Computed values

[HSE06] GeSb₄S₇ (P2₁/m), Sb_Ge (remark: further charges may be stable): transition level above valence band (+1/-1) = 1.55 eV, transition level below conduction band (+1/-1) = 0.08 eV
[r²SCAN] beta-Si₃N₄, C_Si–Oᵢ pair (remark: C_Si–O_i(+2) can rearrange into a lower defect; C_Si–O_i(0) can rearrange into a lower defect; C_Si–O_i can rearrange into a lower defect; the host may rearrange around C_Si–O_i(+2)): transition level above valence band (+2/0) = -0.44 eV